Computed values

Formula  Case  Functional  Remark  Typical distance from Os to the nearest atom of the same element [angstrom]  Typical Os–Si distance (closest Si to each Os) [angstrom]  Typical distance from Si to the nearest atom of the same element [angstrom]
non-crystalline OsSi  melt-quench model  PBEsol  not fully relaxed; a learned potential made the glass  2.75  2.37  2.58